Calculated properties

| crystal | system | method | remark | electron affinity [eV] |
|---|---|---|---|---|
| TiSeTe | sheet | PW91 | doubtful | 5.16 |
| AlBSb2 | 2D sheet | DFT-HSE06 | - | 3.82 |
| Hf4SnPtS12 | 2D sheet | SCAN | - | 4.97 |
| GaSbSe3 | sheet | RPBE | doubtful | 4.54 |
| W2MoS5Se | 2D sheet | DFT (LDA) | doubtful | 4.12 |
| GeSSe | 2D sheet | PW91 | doubtful | 5.61 |
| WMoS4 | sheet, +1% uniaxial strain in its plane, at right angles to a shortest lattice vector | MS2 | - | 4.38 |
| InGaSe2 | sheet | r²SCAN+rVV10 | doubtful | 4.20 |
| gallium selenide | 2D sheet, biaxial strain ε∥ = +1% | DFT (LDA) | - | 4.07 |
| magnesium bromide | 2D sheet | MS2 | - | 1.86 |
| WMoSTe3 | 2D sheet | DFT-PBEsol | doubtful | 3.46 |
| MoS2 | sheet | DFT-PBE | - | 4.27 |
| zirconium disulfide | 2D sheet | DFT-PBE | - | 5.88 |
| ZrSn2S6 | 2D sheet | LAK | - | 5.58 |
| germanium monosulfide | 2D sheet, biaxial strain ε∥ = +1% | MS2 | - | 3.36 |
| germanium selenide | 2D sheet, +2% in-plane uniaxial strain perpendicular to the shortest lattice vector, other dimensions fixed | DFT-HSE06 | - | 3.16 |
| In3GaTe2Se2 | sheet, -1% uniaxial strain in its plane, at right angles to a shortest lattice vector | DFT (LDA) | doubtful | 4.53 |
| ZrPtS2Se2 | 2D sheet, uniaxial strain of +1.5% in the sheet plane, transverse to the shortest primitive vector | revPBE | doubtful | 4.69 |
| GeBiGaSe4 | 2D sheet | DFT-r2SCAN | - | 4.81 |
| Sn2GeSe6 | 2D sheet, biaxial strain ε∥ = +6% | DFT-PBEsol | - | 5.67 |
| W2Te3S | sheet, +1.5% biaxial strain in its plane | rVV10 | doubtful | 4.09 |
| SnBiInTe4 | sheet | TPSS | doubtful | 4.53 |
| Al5Ga3Te4Se4 | 2D sheet, biaxial strain ε∥ = -1.6% | DFT-PBEsol | doubtful | 3.85 |
| ordered WS1.5Se0.5 | 2D sheet, uniaxial strain of +2% parallel to the shortest primitive vector | vdW-DF-cx | doubtful | 3.71 |